| formula | space group | theory | ΔE_f [eV/atom] |
|---|---|---|---|
| Sn10Au4Ni | R-3m | r²SCAN | 0.0 |